First-principles data

formula & system & method & remark & quadrupole coupling C_Q of ¹¹⁵In [MHz] & field-gradient asymmetry η \\
\hline
amorphous InGaZnO4 with a low mass density of 5.53 g cm⁻³ & In atom (bonded to 5 O; 3.34 Å from the defect) at interstitial H (charge -1; as H on metal; nearest metals In at 1.9 Å, In at 2.3 Å, Ga at 3.2 Å, In at 3.2 Å and In at 3.3 Å) & r²SCAN & such values missed their lab check, which had only other elements; a learned potential made the glass; usually not the lowest form at this charge & 271 & 0.48 \\